magnesia (MgO), defect pair of Na incorporated on the Mg sublattice and Ti incorporated on the Mg sublattice, charge 0, spin 1/2, about Cs symmetry, nucleus: O with 4 Mg at 2.02 to 2.15 Å, 1 Ti at 2.05 Å and 1 Na at 2.23 Å, 2.05 Å from the atom with the most spin
functional: DD-PBE0 on HSE06 geometries
isotropic ¹⁷O hyperfine coupling a: 1.11 MHz
axial ¹⁷O hyperfine coupling b (A∥ = a + 2b): -3.98 MHz
quadrupole coupling eQVzz/h of ¹⁷O: -1.19 MHz
net spin on the atom (in its Voronoi cell): 0.024 electrons

polar orthorhombic (Pca21) HfO2 with Er on 6.25% of the cation sites and compensating vacancies on 1.56% of the O sites, uniform switching with polar-spacer interchange, (111) film, ε_biax = -2%, one quasirandom Hf30Er2O63 cell
functional: r2SCAN+rVV10
remark: 4f levels left out
volume per cation site (at the transition state): 32.97 Å³
theoretical band gap (at the transition state): 4.19 eV

bare (001) surface of the monoclinic polymorph of WO3, ordered monolayer of C6H6O (R-OH → RO* + H*, R = phenyl, H* on a surface anion), Γ = 3.69 molecules nm⁻², 2/cell
functional: optB88-vdW on rev-vdW-DF2 geometries
remark: not checked against measurements; protons moved, so the layer isn't quite the equation's product
reaction energy per molecule (from the uncoated surface and the gas, negative if favourable): -1.51 eV

HfCpCl2 adsorbed on Si-terminated HfSi(210) (axes b < c < a)
functional: RPBE//rev-vdW-DF2
remark: the same calculation in rev-vdW-DF2 missed its lab check
formation energy (against Hf(s), CH4(g), HCl(g) and H2(g)): 1.63 eV

amorphous HfO2 sandwiched between Ti3AlC(001) electrodes, Al atom (bonded to 1 Cl at 2.24 Å and 8 Ti at 2.66 to 3.20 Å; bonded to the added Cl; 0.3 Å into the electrode from the electrode's outer plane) at Cl on O's site (1.9 Å into the amorphous HfO2 from the electrode's outer plane) in a stack
functional: PBEsol ΔSCF on r2SCAN geometries
remark: atoms' shifts narrowly missed their lab check; one small model of the interface; the stack's own moments are left out; the frozen core made Al's shifts 12% off in test molecules
core-level Al 2p binding-energy shift (relative to the same atom without the defect): -0.27 eV
initial-state part of the Al 2p shift (relative to the same atom without the defect): -0.11 eV
final-state (screening) part of the Al 2p shift (relative to the same atom without the defect): -0.16 eV

polar orthorhombic (Pca21) HfO2 with Y on 9.38% of the cation sites and V on 9.38% of the cation sites, stress-free, one quasi-random Hf26Y3V3O64 cell, uniform polarization reversal with oxygen crossing the cation planes, through Pbcm
functional: r2SCAN+rVV10
mean travel of the anions relative to the cations: 0.830 Å
effective charge of an anion over its travel: -2.03 e

wurtzite ZnO in P63mc, N on O's site next to Sn on Zn's site, charge +1, Cs symmetry, local vibrational mode: the only one found about its light atoms, mainly a stretch of Sn-N
functional: HSE06 at r2SCAN's lattice
remark: its lab check passed, but had no case like this
harmonic wavenumber: 744 cm-1

W substituting for Sc at the coincidence interface of Al3Sc(111) with N-terminated TiN(111), one solute atom per 0.87 nm², matched at 1:4 surface cells, rotated by 0°, TiN strained by -3.4% and -3.4%
functional: DFT-r2SCAN
remark: not checked against measurements; an idealized interface, with no sites tried inside the TiN; the conductor would break within itself first
free-surface segregation energy from a substitutional site in bulk Al3Sc (negative if bound) (solute on the Al3Sc fracture surface): -1.18 eV

niobium metal (Nb) in Im-3m, (111) slab, 16.2 Å slab model cut between planes separated by 0.95 Å, positions optimized in a (1×1) cell, niobium site 1.49 Å deeper than the outermost atom
functional: DFT-r2SCAN
remark: r2SCAN probably overstates the clean faces' magnetism
outward displacement from the bulk site: 0.04 Å
lateral displacement from the bulk site: 0.00 Å
Bader charge: 0.21 e
shortest Nb-Nb distance: 2.819 Å
atomic magnetic moment: 0.13 μB

the reaction MoCp(CO)2(NO)* → MoCp(CO)(NO)* + CO* on Mo(111)
functional: RPBE//rev-vdW-DF2
remark: an adsorbate's ring lies on the surface, and has nearly left its metal; it probably has a faster way to split
activation barrier from the adsorbed reactant: 0.08 eV

heavily O-doped 4H-SiC (P6_3mc) with 2.78% substitution on the Si sublattice (1.3×10²¹ cm⁻³), neutral dopants in a periodic cell, on a hexagonal site adjacent to 4 C, pure-host r2SCAN lattice, site symmetry m, spin-orbit coupling excluded
functional: TASK on r2SCAN geometries
remark: not checked against measurements; another form is close in energy, and other methods may prefer it
band velocity relative to the undoped band's (corrected for the array's band folding, conduction band, at the level that one electron per dopant would reach): 0.90
spectral weight kept by the unfolded band (conduction band, at the level that one electron per dopant would reach): 76 %
share of the band on O (conduction band, at the level that one electron per dopant would reach): 2.8 %
share of the band on the replaced atom before doping (conduction band, at the level that one electron per dopant would reach): 1.9 %

amorphous HfO2 with 6.7 OH per nm², Cl atom (bonded to S; accepting an H bond from O; one of 2 alike) of intact adsorbed SOCl2, coverage 0.84 per nm²
functional: HSE06 ΔSCF on r2SCAN+rVV10 geometries
remark: its lab check passed, but had no case like this; one small patch, and a learned potential made the glass; at best metastable, as a reacted form is lower; less sure, as electrons probably drifted into a level that the hole pulls down
core-level Cl 2p3/2 binding energy (from the vacuum level of the adsorbate-free surface, calibrated to one measured line): 204.63 eV

GaMe3 adsorbed on bare Re(0001), coverage 0.95 per nm², intact
functional: r2SCAN+rVV10
remark: this method missed its lab check; at best metastable, as a reacted form is lower in r2SCAN+rVV10
adsorption energy (negative if bound): -1.87 eV

hydroxylated (111) surface of bixbyite-type In2O3 with a bridging OH coverage of 3.4 nm⁻², N atom (in C4H13N2Si; bonded to 2 C and Si, and to In of the surface) of the adsorbed product of the step O-H* + SiH(NMe2)3 → O-SiH(NMe2)2* + HNMe2, surface coverage 0.56 nm⁻²
functional: r2SCAN ΔSCF on r2SCAN+rVV10 geometries
remark: its lab check passed, but had no case like this; the product may have lower forms
core-level N 1s binding energy (from the vacuum level of the adsorbate-free surface, calibrated to one measured line): 403.45 eV

slab model of the monoclinic Hf0.5Zr0.5O2 (001) surface (P21/c, free-standing, 6 cation layers), Hf and Zr in alternate planes, 2×1 cell, bare, doped with 1 Mg for Hf and 1 O vacancy per 53 Å² cell, dopants in the second cation layer at the face with the lower vacuum level before doping
functional: r2SCAN on r2SCAN+rVV10 geometries
remark: the same calculation in r2SCAN+rVV10 missed its lab check
segregation energy from the film's middle (negative if favorable): -0.485 eV per Mg

monoclinic ZrO2 in P21/c, La on Zr's site next to Ta on Zr's site, charge +1, spin 1/2, about C1 symmetry, nucleus: Ta with 7 O at 1.90 to 2.33 Å, part of the defect, 2.12 Å from the atom with the most spin
functional: PBEsol on HSE06 geometries
remark: transition-metal guests' couplings missed their lab check; a lower, rearranged state exists; the isotropic part lacks core polarization
axial ¹⁸¹Ta hyperfine coupling b (A∥ = a + 2b): 2.59 MHz

Rh(Me-amd)(CO)2 adsorbed on Rh(111) precovered with 5.7 NH per nm², 1.57 nm² cell, Me-amd: N,N'-dimethylacetamidinate
functional: optB88-vdW//rev-vdW-DF2
remark: the same calculation in rev-vdW-DF2 missed its lab check on clean surfaces; a ligand is bound by another atom than usual
change in adsorption energy from the clean surface (positive if weaker): 1.11 eV

elementary step Ir(C2H4)2(acac)* → Ir(C2H4)2* + acac* over the Ir(100) slab, acac: acetylacetonate
functional: RPBE//rev-vdW-DF2
remark: it probably has a faster way to split; DFT didn't follow the whole path
activation barrier from the adsorbed reactant: 0.21 eV
energy of the transition state relative to the gas-phase reactant: -0.46 eV

clean (0001) surface of ruthenium, band of the antisymmetric C-H stretch of CH2 bonded to C and Ru (one mode per cell) at the reacting site after the step Pt(MeCp)Me3 → C9H15Pt* + H* (Pt(MeCp)Me3 dissociates at a C-H bond of the ring's methyl), cell area 1.0 nm²
functional: DFT-PBEsol
remark: the product may have lower forms
mean length of the stretching bonds: 1.100 Å

SiC in F-43m, Ga on Si's site at the Si core of the Lomer edge dislocation, Burgers vector 1/2⟨110⟩, line along ⟨110⟩, glide plane (001), core structure: 5/7 ring, one defect per 12.3 Å of line
functional: DFT-r2SCAN
remark: this method missed its lab check in Si; the crystal between the cell's cores is strongly sheared
binding energy to the dislocation (positive if they attract, charge -1): 0.74 eV
binding energy to the dislocation (positive if they attract, charge 0): 0.92 eV

α-cristobalite SiO2(101) with 4.9 single silanols per nm², reaction O-Cu(acac)* + H2 → O-CuH* + Hacac (co-reactant's ligand exchange; following O-H* + Cu(acac)2 → O-Cu(acac)* + Hacac; the grafted Cu is bonded to one O of the surface), 1.63 nm² cell
functional: transition-state theory on RPBE//r2SCAN+rVV10
remark: r2SCAN+rVV10 missed its lab check on barriers
log10 of the rate of crossing the barrier in s⁻¹ (from the gas at 1 Torr, per free site, 100 °C): -17.2
log10 of the rate of crossing the barrier in s⁻¹ (from the gas at 1 Torr, per free site, 200 °C): -12.9
log10 of the rate of crossing the barrier in s⁻¹ (from the gas at 1 Torr, per free site, 300 °C): -10.0
log10 of the rate of crossing the barrier in s⁻¹ (from the gas at 1 Torr, per free site, 400 °C): -8.1

clean TiN(100), ordered monolayer of the phosphonic acid C11H23O3P (R-PO(OH)2 → RPO3H* + ½ H2, R = undec-10-enyl), Γ = 3.2 molecules nm⁻², 2/cell
functional: rev-vdW-DF2
remark: not checked against measurements
reaction energy per molecule (from the uncoated surface and the gas, negative if favourable): -3.77 eV
reaction energy per area (from the uncoated surface and the gas, negative if favourable): -12.1 eV/nm²
work function of the uncoated surface: 3.18 eV

gas-phase protolysis Co(EtCp)2 + HCl → Co(EtCp)Cl + EtCpH, EtCpH: 1-ethylcyclopentadiene
functional: r2SCAN-D4//ωB97X-D3(BJ)
remark: the same calculation in ωB97M-V missed its lab check on activation energies; DFT didn't confirm the whole path
transition-state enthalpy at 298 K (relative to the separated reactants, doublet path, step 2 of 2): 47.4 kJ/mol

β-Ga2O3, clean (010) surface, ordered monolayer of the alcohol C4H10O (R-OH → RO* + H*, R = butyl, H* on a surface anion), Γ = 2.91 molecules nm⁻², 2/cell
functional: rev-vdW-DF2
remark: this kind of calculation missed its lab check
monolayer thickness (from the uncoated surface's top atom to the molecules', not counting H): 3.9 Å